HSE12s+SOC gives a Li2MgIn(110) slab [Fm-3m] (11.7 Å slab) (remark: doubtful) a D(E) averaged from about 0.2 eV below to about 0.2 eV above EF of 0.320 states/eV per atom.

LDA gives a Rh4InSe8(001) slab [F-43m] (10.5 Å slab) (remark: doubtful: it includes the strain energy of another functional's geometry) a surface energy σ of 0.55 J m-2.

HSE06 gives a neutral cesium self-interstitial in Cs5HF4 [I4/m] (supercell size: 30 atoms, reference: pure elements) (remark: doubtful: it includes the strain energy of another functional's geometry) a defect formation energy of 3.95 eV.

PET-MAD-S 1.6 (machine-learned potential) gives Ba4Cu4P2SbAs [Imm2] a G_VRH of 32.50 GPa, an E_VRH of 81.40 GPa, a highest zone-center phonon frequency of the computed cell of 239.2 1/cm, an energy relative to the composition-weighted average of Ba2Cu2PAs and Ba2Cu2PSb in their P-6m2 forms of 2.250 meV atom⁻¹, a ν (Hill average) of 0.253 and a longitudinal acoustic velocity (polycrystalline average) of 4.107 km/s.

optB88-vdW predicts that lead on the indium site (site 4 of 4) in In4AlAsSb4 [P1] (1 of 12 replaced) has a theoretical highest occupied to lowest unoccupied eigenvalue gap of 0.000 eV.

r²SCAN+rVV10 predicts that Hf4Zr2MnZn5 [Cm] (remark: doubtful: it includes the strain energy of another functional's geometry) has an energy relative to the composition-weighted average of Zr6MnZn5 and Hf6MnZn5 in their Immm forms of 2.112 meV atom⁻¹.

r2SCAN predicts that a Ga2AlPAs2(010) slab [Imm2] (17.8 Å slab) has a conduction band minimum below the vacuum level of 4.20 eV.

rev-vdW-DF2 gives sulfur on the chlorine site in a sheet of Y2GeCl2 (1 of 14 replaced) (remark: doubtful: it includes the strain energy of another functional's geometry) a substitution energy E_sub of 0.71 eV.

PET-MAD-S 1.6 (machine-learned potential) predicts that a neutral P interstitial in InGa4P2Sb3 [R3m] (30-atom cell, from the pure elements) has a defect formation energy of 2.50 eV.

SCAN predicts that a neutral P vacancy (site 2 of 2) in Al4NP2As [Pmm2] (32-atom cell) has a total magnetic moment per cell of 1 μ_B and a largest atomic spin magnetic moment of 0.031 μ_B.

r2SCAN predicts that gold on the cadmium site (site 1 of 4) in Cd2Zn2S3Se [R3m] (1 of 12 replaced) (remark: doubtful: the moment doesn't fit the electron count, so bands are partly filled on this k-mesh) has a total magnetic moment per cell of 0.555 μ_B and a largest atomic spin magnetic moment of 0.109 μ_B.

HSE06 gives oxygen on the sulfur site (site 1 of 3) in Ba2HgS3 [Pnma] (1 of 24 replaced) a theoretical widest gap in the density of states around EF of 2.181 eV and a theoretical highest occupied to lowest unoccupied eigenvalue gap of 2.181 eV.

SCAN predicts that CaO (burnt lime) [P6_3/mmc] has a theoretical minimum direct band gap of 3.490 eV. Experiment gives CaO (phase not stated) a smallest direct gap of 6.88 eV (2 K, at X).

MACE-MPA-0 (machine-learned potential) gives the (100) surface of Cu2FeSnS4 [I-42m] (13.5 Å film) (remark: not the ground state) a surface energy σ of 0.60 J m-2.

PBEsol predicts that a scheelite-type praseodymium orthoarsenate(001) slab (11.5 Å slab) has a surface energy σ of 0.75 J m-2.

HSE06 gives a (11-20) slab of CsAuF6 (cesium hexafluoroaurate(V)) [R-3m] (8.1 Å slab) a surface energy σ of 0.06 J m-2.

LDA gives cadmium on the magnesium site in Mg2Pt9Sb [P4/mmm] (1 of 8 replaced) a D(E) averaged from about 0.4 eV below to about 0.4 eV above EF of 0.636 states/eV per atom.

r2SCAN predicts that a (010)-oriented film of Ba3SnCl2 (about 10 Å thick, orientation given in the ordered crystal's axes, with lead in place of the outermost barium) has a workfunction of 4.20 eV.

PBEsol gives BaSrCa2Sn2 [Pmn2_1] a mean atomic volume of 35.2 Å^3/atom.

PBEsol gives a neutral nickel-on-platinum antisite (site 1 of 3) in Pt5NiCu6 [Immm] (calculated in a cell of 36 atoms) a D(E) averaged from about 0.4 eV below to about 0.4 eV above EF of 1.273 states/eV per atom.

r2SCAN gives the (100) surface of Pd7BiTe2 [I4/mmm] (4.3 Å film) a workfunction of 4.29 eV.

HSE06 predicts that a RuCo3(10-10) slab [P-3m1] (4.4 Å slab) (remark: doubtful: it includes the strain energy of another functional's geometry) has a surface energy σ of 2.04 J m-2.

mBJ gives Al7As5Sb2 [Cm] a theoretical widest gap in the density of states around EF of 1.272 eV and a theoretical highest occupied to lowest unoccupied eigenvalue gap of 1.272 eV.

PBEsol predicts that La2RuCo3 [P6_3/mmc] has a D(E) averaged from about 0.4 eV below to about 0.4 eV above EF of 1.359 states/eV per atom.